Simulation summary

compound, symmetry, method, remark, average Cu-site bond length (first coordination sphere) [Å]
Cu2Ge2Se2TeS, Pm, rVV10, -, 2.882
Cu3CsS2, #12, PBEsol, -, 2.488
CoCuOSe, #160, PBE, doubtful, 1.842